DFT results

r2SCAN (CP2K, on a learned potential's structure) gives Si hopping along Si³⁺-O-Si⁴⁺ at a Si(110)/SiO2 interface, model A (across 1: Si-O-Si 125°) at -0.1% strain a ΔEf referenced to the same atom in the Si crystal of 3.09 eV, a net energy change on hopping of 0.308 eV and an Em of 0.358 eV.